Computed values

Calculations on a neutral Co-on-Mg antisite in MgCoO2 (space group Pmn21) (32-atom cell, from the pure elements) with DFT (PBE) (remark: not the ground state) yield an energy of formation of 3.97 eV.
Calculations on neutral hydrogen in an interstitial position in strontium carbide-I (24-atom host supercell, C-rich regime) with SevenNet-l3i5+D3(BJ) (machine-learned potential) yield an energy of formation of -0.24 eV.
Calculations on a neutral S vacancy (site 1 of 4) in W3MoS8 (space group P-6m2) (48-atom cell, from the pure elements) with PBE+D3(BJ) yield an energy of formation of 3.45 eV.
With DFT (PBE), we obtain for a neutral gold vacancy (next to 10 Au and 2 Sn) in zeta′-Au5Sn (24-atom host supercell, Sn-rich regime) (remark: doubtful: it includes the strain energy of another functional's geometry) an energy of formation of 0.43 eV.
With MACE-MPA-0+D3(BJ) (machine-learned potential), we obtain for a neutral O vacancy (3-fold site) in InCu7O4 (space group C2/m) (24-atom cell, from the pure elements) an energy of formation of 2.11 eV.
With r2SCAN meta-GGA, we obtain for a neutral scandium vacancy in InN3Sc2 (space group P-3m1, trigonal) (biaxial ε_∥ = +3% in (0001) ({111} in cubic indices), 24 atoms/cell, μ_i from the pure elements) an energy of formation of 10.01 eV.
With r2SCAN meta-GGA, we obtain for a neutral lithium antisite on the antimony site in LiSbTe2 (space group R-3m, rhombohedral) ((0001) biaxial strain ε = -1% (indexed on the ordered crystal's axes), 28 atoms per cell, elemental reference states) (remark: doubtful: it includes the strain energy of another functional's geometry) an energy of formation of -1.02 eV.
Calculations on a neutral Sb-on-Ag antisite (site 3 of 4) in Ag6SnSb (space group Pmm2) (32-atom cell, from the pure elements) with PET-MAD-S 1.6 (machine-learned potential) yield an energy of formation of 1.04 eV.
With MACE-MPA-0+D3(BJ) (machine-learned potential), we obtain for a neutral Se-on-S antisite in Mo2SSe3 (space group P3m1) (24-atom cell, from the pure elements) an energy of formation of 0.40 eV.
With MACE-MPA-0 (machine-learned potential), we obtain for a neutral Ge-on-Si antisite (next to 4 Ge) in Si4CGe3 (space group Amm2) (32-atom cell, from the pure elements) an energy of formation of -0.04 eV.
Calculations on a neutral cobalt vacancy in hexagonal barium cobaltite (30-atom simulation cell, with respect to the elemental phases) with DFT (PBEsol) yield an energy of formation of 5.13 eV.
With PET-MAD-S 1.6 (machine-learned potential), we obtain for a neutral gallium vacancy (site 2 of 3) in ordered Ga1.5Al0.5AsBi (space group P3m1, trigonal) (32-atom simulation cell, with respect to the elemental phases) an energy of formation of 1.98 eV.